Calculated properties

In2Ga2SeTe3 (space group R3m), -1.2% biaxial strain in the (0001) plane by N12 (remark: doubtful) → density of states within about 0.2 eV of the Fermi energy 0.350 states/eV per atom
Ni2S (space group Cmcm) by vdW-DF-cx → density of states within about 0.2 eV of the Fermi energy 1.022 states/eV per atom
Ta3ZrW2C3 (space group P3m1) by DFT-PBEsol → density of states within about 0.2 eV of the Fermi energy 0.459 states/eV per atom
Mg2Sc6O (space group Fm-3m) by WC → density of states within about 0.2 eV of the Fermi energy 1.103 states/eV per atom
Nb5AlC2 (space group #187), using the Zr5AlC2 cell parameters by vdW-DF2 → density of states within about 0.2 eV of the Fermi energy 0.976 states/eV per atom
ZrTa3Sn2 (space group Fmm2) by OFR2 → density of states within about 0.2 eV of the Fermi energy 0.695 states/eV per atom
CuCl2, 2D sheet by DFT (LDA) → density of states within about 0.2 eV of the Fermi energy 0.860 states/eV per atom
Sr2Ni2As2N (space group #12), uniaxially strained by +1% along [001] by DFT-PBEsol → density of states within about 0.2 eV of the Fermi energy 0.602 states/eV per atom, E_strain 0.635 meV/atom, stress along the uniaxial loading direction (positive for tension) 1.035 GPa
NiAuIn (space group Imma), +0.8% uniaxial strain along [010] by WC → density of states within about 0.2 eV of the Fermi energy 0.469 states/eV per atom, E_strain 0.149 meV/atom, stress along the uniaxial loading direction (positive for tension) 0.563 GPa
FeAlGe (space group I4mm) by TPSS → density of states within about 0.2 eV of the Fermi energy 0.214 states/eV per atom, average Fermi velocity 4.998 10⁵ m/s, degree of spin polarisation around E_F 94.75 %, maximum atom-resolved spin moment 1.141 Bohr magnetons
In4SbSe3 (space group #139), (001) in-plane biaxial strain of +1% by LDA (VWN) → density of states within about 0.2 eV of the Fermi energy 0.372 states/eV per atom
TiRu5Al4 (space group #123), 5 GPa by LAK → density of states within about 0.2 eV of the Fermi energy 0.662 states/eV per atom
Hf3Mn2Pd (space group #123), (110) in-plane biaxial strain of +2% by r²SCAN+rVV10 → density of states within about 0.2 eV of the Fermi energy 0.417 states/eV per atom
TaNi2B4 (space group #71), 1.5 GPa by DFT (LDA) → density of states within about 0.2 eV of the Fermi energy 0.388 states/eV per atom
SrNiRuGe2 (space group #119), (100) in-plane biaxial strain of +0.8% by DFT-PBEsol → density of states within about 0.2 eV of the Fermi energy 0.382 states/eV per atom, E_strain 0.944 meV/atom, average in-plane normal stress (+ tensile, − compressive) 1.158 GPa
Ti4Mo (space group I4/m), +1% uniaxial strain along [100] by DFT-PBEsol → density of states within about 0.2 eV of the Fermi energy 1.548 states/eV per atom, E_strain 0.411 meV/atom, stress along the uniaxial loading direction (positive for tension) 1.090 GPa
PtCo5Ni4 (space group #156) by DFT-PBEsol → density of states within about 0.2 eV of the Fermi energy 1.141 states/eV per atom, degree of spin polarisation around E_F -69.63 %, maximum atom-resolved spin moment 1.772 Bohr magnetons
La4VP2Se (space group #10) by DFT (r2SCAN) (remark: not the ground state) → density of states within about 0.2 eV of the Fermi energy 0.532 states/eV per atom, degree of spin polarisation around E_F 8.63 %, maximum atom-resolved spin moment 3.401 Bohr magnetons
GeP (space group R-3m), on the lattice of SiP by rev-vdW-DF2 → density of states within about 0.2 eV of the Fermi energy 0.074 states/eV per atom, G_Hill 37.32 GPa, aggregate Young's modulus Y (VRH) 91.31 GPa, single-crystal elastic constant C11 172.2 GPa, single-crystal elastic constant C12 46.23 GPa, single-crystal elastic constant C13 17.37 GPa
BaAl2SnO6 (space group #123) by BLYP → density of states within about 0.2 eV of the Fermi energy 0.242 states/eV per atom
MoS2 (space group R-3m), on the lattice of NbS2 by DFT (LDA) → density of states within about 0.2 eV of the Fermi energy 0.457 states/eV per atom, average Fermi velocity 2.901 10⁵ m/s
Pt3Hg5 (space group #65) by r²SCAN+rVV10 → density of states within about 0.2 eV of the Fermi energy 0.270 states/eV per atom
HfRu3C (space group #221), (110) in-plane biaxial strain of +0.8% by DFT-PBEsol → density of states within about 0.2 eV of the Fermi energy 0.287 states/eV per atom, E_strain 2.908 meV/atom, average in-plane normal stress (+ tensile, − compressive) 4.521 GPa
Ag4Al (space group #166) by DFT (r2SCAN) → density of states within about 0.2 eV of the Fermi energy 0.269 states/eV per atom, G_Hill 30.75 GPa, aggregate Young's modulus Y (VRH) 83.98 GPa, single-crystal elastic constant C11 149.8 GPa, single-crystal elastic constant C12 87.33 GPa, single-crystal elastic constant C13 72.80 GPa
Pt3Pd7 (space group #38) by DFT (r2SCAN) → density of states within about 0.2 eV of the Fermi energy 1.839 states/eV per atom
Mn6BGe2 (space group #189), uniaxially strained by +1.5% along [11-20] by DFT (LDA) → density of states within about 0.2 eV of the Fermi energy 1.219 states/eV per atom, degree of spin polarisation around E_F -3.35 %, maximum atom-resolved spin moment 2.612 Bohr magnetons
IrPt2Si4 (space group C2/m) by SOGGA → density of states within about 0.2 eV of the Fermi energy 0.248 states/eV per atom
Hf6AlGaN (space group P3m1) by hybrid DFT (HSE06) → density of states within about 0.2 eV of the Fermi energy 0.600 states/eV per atom
Mn2SeTe (space group #59), (001) in-plane biaxial strain of +1% by DFT-PBEsol (remark: not the ground state) → density of states within about 0.2 eV of the Fermi energy 0.659 states/eV per atom, degree of spin polarisation around E_F -29.29 %, maximum atom-resolved spin moment 3.860 Bohr magnetons, E_strain 1.015 meV/atom, average in-plane normal stress (+ tensile, − compressive) 1.091 GPa
AmOBr, 2D sheet, isotropic in-plane strain of +0.75% by DFT-PBEsol (remark: doubtful) → density of states within about 0.2 eV of the Fermi energy 1.670 states/eV per atom, degree of spin polarisation around E_F 100 %
TiCoSi (space group #216) by DFT-PBEsol → density of states within about 0.2 eV of the Fermi energy 1.883 states/eV per atom, average Fermi velocity 1.505 10⁵ m/s, G_Hill 52.46 GPa, aggregate Young's modulus Y (VRH) 143.0 GPa, single-crystal elastic constant C11 260.3 GPa, single-crystal elastic constant C12 130.4 GPa
Mn4Co3Pd (space group #123) by PBEsol+SOC → density of states within about 0.2 eV of the Fermi energy 0.782 states/eV per atom, maximum atom-resolved spin moment 3.379 Bohr magnetons, magnitude of the largest atomic orbital magnetic moment 0.044 Bohr magnetons